{"formula": "LaScAgGa", "case": "(110)-oriented slab, ca. 13 Å thick, outermost gallium exchanged for tin", "xc": "hybrid DFT (HSE06)", "work function φ [eV]": 3.20}
{"formula": "Mo₂Ru₄CuAl", "sg": "R3̄m", "case": "(112̄0)-oriented surface, 8.5 Å slab", "xc": "DFT (r2SCAN)", "work function φ [eV]": 4.82}
{"formula": "HfTiMoNi", "sg": "P4mm", "case": "(110) surface, 4.5 Å film", "xc": "DFT (r2SCAN)", "work function φ [eV]": 4.20}
{"formula": "SmPt₂Ge₂", "sg": "P4/nmm", "case": "(100)-oriented surface, 4.3 Å slab", "xc": "DFT (PBEsol)", "work function φ [eV]": 4.00}
{"formula": "BaGa₃Al", "case": "(100)-oriented slab, ca. 11 Å thick, outermost aluminum exchanged for magnesium", "xc": "hybrid DFT (HSE06)", "work function φ [eV]": 3.28}
{"formula": "CaCo₄As₂", "case": "(100)-oriented slab, about 14 Å thick, orientation given in the ordered crystal's axes, with bismuth in place of the outermost arsenic", "xc": "hybrid DFT (HSE06)", "remark": "doubtful", "work function φ [eV]": 4.01}
{"formula": "CoTi₂Ge₂", "sg": "P4/mbm", "case": "(100)-oriented surface, 12.1 Å slab", "xc": "DFT (LDA)", "work function φ [eV]": 3.92}
{"formula": "WCr₃", "sg": "Fm3̄m", "case": "(110)-oriented surface, 8.2 Å slab", "xc": "DFT (PBEsol)", "work function φ [eV]": 4.89}
{"formula": "ScZrZn₂", "sg": "Cmcm", "case": "(010)-oriented surface, 14.0 Å slab", "xc": "DFT (PBEsol)", "work function φ [eV]": 4.02}
{"formula": "hexagonal FeGe", "sg": "P6/mmm", "case": "(101̄1)-oriented surface, 7.7 Å slab", "xc": "hybrid DFT (HSE06)", "remark": "doubtful", "work function φ [eV]": 4.74}
{"formula": "Au₅Cu₃", "sg": "P4/mmm", "case": "(110)-oriented surface, 4.0 Å slab", "xc": "hybrid DFT (HSE06)", "work function φ [eV]": 5.06}
{"formula": "Ti₅GaSb₂", "sg": "I4/mcm", "case": "(101)-oriented surface, 6.9 Å slab", "xc": "DFT (PBEsol)", "work function φ [eV]": 3.80}